DFT results

According to r2SCAN ΔSCF on r2SCAN+rVV10 geometries, a surface Hf atom (bonded to 5 O, and to O of the adsorbate; 0.9 Å below the adsorbate-free surface's top heavy atom) beside intact adsorbed EtOH on bare monoclinic HfO2(001) (coverage 0.95 per nm²) (remark: its lab check passed, but had no case like this; the surface is metastable, as it has a lower form; its calibration, in a metal, may not carry over; at best metastable, as a reacted form is lower; less sure for a transition metal in a compound) has a Hf 4f7/2 binding energy (referenced to the vacuum level of the adsorbate-free surface, calibrated to one measured line) of 22.22 eV.